Calculated properties

formula; symmetry; functional; enthalpy of formation [eV per atom]; lab value
Sr3BeSiP4; C2; r²SCAN; -1.0; -
URh2Si2; P4/nmm; r²SCAN; -0.9; -
BaLaI4; C2/c; r²SCAN; -1.9; -
HgS; P3221; GGA-PBE; -0.2; formation enthalpy -13.9 kcal/mol (cinnabar, 298 K)